Task: estimate the r2SCAN+rVV10 result for orthorhombic Hf$_4$B$_3$C$_2$ (#63).
Answer: magnetic moment per atom 0.00 μB/atom

Q: What does HSE06+D3 give for monoclinic Ag$_2$In$_2$Te$_3$S (#5)?
A: The magnetic moment per atom is 0.00 μB/atom.